Calculations on the product complex of the gas-phase protolysis YCp3 + HCOOH → Y(HCOO)Cp2 + CpH (singlet) with ωB97X-D3(BJ) yield an Y–C separation for the bond that undergoes scission in the reaction of 3.08 Å, a Mayer bond order of the Y–C bond broken in the reaction of 0.22, a H–O separation for the bond that undergoes scission in the reaction of 2.58 Å, a Mayer bond order of the H–O bond broken in the reaction of 0.00, a distance between the Y and O atoms that become bonded in the reaction of 2.36 Å and a MBO(Y–O) for the bond formed during the reaction of 0.90.
Calculations on the gas-phase ligand exchange YCp3 + AlH3 → YHCp2 + AlH2Cp with ωB97X-D3(BJ) yield an internuclear separation of the reacting Y–C bond in the first reactant of 2.64 Å, a Mayer bond order of the first reactant's reacting yttrium–carbon bond of 1.49, a first reactant's Hirshfeld charge on yttrium of 0.56 e, a length of the aluminum–hydrogen bond that reacts in the second reactant of 1.59 Å, a MBO of the reacting Al–H bond in reactant 2 of 0.95 and a Hirshfeld charge of the aluminum atom in the second reactant of 0.49 e.